| Formula | Space group | Method | Result |
|---|---|---|---|
| geigerite (Mn5(HAsO4)2(AsO4)2·10H2O) | - | HSE | largest magnitude of the magnetisation integrated over one Mn-centred atomic sphere 4.32 μ_B |
| HfNb4In | Cmmm | r²SCAN | magnitude of e²qQ/h at the In site 69.3 MHz; max. NQR freq. (In) 10.8 MHz |
| Ta4ZnC2P | P-6m2 | r²SCAN | B_0 207 GPa |
| tetragonal Ca4SnAs | P4/mmm | r²SCAN | As 4p orbital occupancy per atom 5.0; occupied As 4p band center relative to the Fermi level -3.17 eV |
| triclinic KCu2MoBr8 | P-1 | r2SCAN+U+rVV10 | m* of holes at 2° from the a-axis 2.0 m₀; hole effective mass at 11° from [011] 13 m₀; hole effective mass at 12° from [01−1] 25 m₀ |
| triclinic LaFeGe2 | P-1 | r²SCAN | largest sphere-integrated spin magnetic moment 2.41 μ_B |
| cubic Ra2MgRuO6 | Fm-3m | r²SCAN | unscreened intraband plasma energy 0.91 eV; first (lowest) plasmon energy 0.69 eV; transparency window width above the plasmon energy 0.22 eV; solar absorptance of an opaque sample 74 %; light transmittance τ_v of a 10 nm layer 54 %; avg. Im ε_inter for λ from 800 to 2500 nm 3.1 |
| Li4Mg2HgTl | P-4m2 | r²SCAN | zz component of the Mg electric-field-gradient tensor in its principal axis system 0.08 ×10²¹ V/m²; η_Q(Mg) 0.96; magnitude of e²qQ/h at the Mg site 0.404 MHz; max. NQR freq. (Mg) 0.108 MHz |
| orthorhombic ZrMnFe | Imma | r²SCAN | magnitude of e²qQ/h at the Mn site 28.6 MHz; max. NQR freq. (Mn) 8.59 MHz; zz component of the Fe electric-field-gradient tensor in its principal axis system -4.05 ×10²¹ V/m²; η_Q(Fe) 0.13 |
| orthorhombic Ti6CrGa5 | Immm | r²SCAN | resistivity × MFP, worst axis 35.8 ×10⁻¹⁶ Ω m²; transport spin polarization 15 % |
| SrCu3O4 | Cmmm | r²SCAN | separation of the two highest valence bands in the VBM spin channel 0.53 eV |
| trigonal SrFePuO6 | P-31c | r2SCAN+U | closest Pu–O contact distance 2.00 Å; closest Fe–O contact distance 2.03 Å; closest Sr–O contact distance 2.53 Å |
| monoclinic BaAcAlSe4 | P2_1/m | r2SCAN+rVV10 | magnitude of e²qQ/h at the Al site 1.79 MHz; max. NQR freq. (Al) 0.527 MHz; zz component of the Ac electric-field-gradient tensor in its principal axis system -18.4 ×10²¹ V/m²; η_Q(Ac) 0.93 |
| YBi3Ti3O12 | Pc | r²SCAN | atomic volume 12.7 Å3/atom |
| tetragonal SrVHO2 | P4/mmm | r²SCAN | conduction-band density-of-states effective mass 1.2 m₀; N_c at 300 K 3.5e+19 per cm³; gap to the next-higher conduction band in the same spin channel 1.46 eV; hole mass 2.5 m₀; hole density-of-states effective mass 14 m₀; 300 K effective density of valence-band states N_V 1.3e+21 per cm³ |
| orthorhombic KCe2Br7 | Cmmm | r2SCAN+U shifted to the HSE06 gap | energy at which direct absorption first reaches 1 per micrometre 4.97 eV; calculated offset of the absorption onset above the band gap 0.74 eV; energy at which direct absorption first reaches 10 per micrometre 5.86 eV; 589 nm absorption coefficient due to k-conserving transitions 0.00 per μm; limiting efficiency of a 0.5-micrometre-thick solar cell based on the direct absorption spectrum 0.0 % |